DFT results

* Sn-doped t-ZrO2 (P42/nmc, 6.25% Sn on cation sites), 0% biaxial strain relative to the polar phase's (111) plane, lowest-energy orientation for this phase, one Zr30Sn2O64 SQS cell: DFT (PBEsol) (remark: not checked against measurements) theoretical band gap (counting any defect levels) 3.97 eV
* polar orthorhombic (Pca21) Hf0.75Zr0.25O2 with Y on 12.5% of the cation sites and compensating vacancies on 3.12% of the O sites, 0 GPa, Hf21Zr7Y4O62 quasirandom supercell, single configuration: HSE06 on r²SCAN+rVV10 geometries (remark: not checked against measurements) theoretical band gap (counting any defect levels) 5.39 eV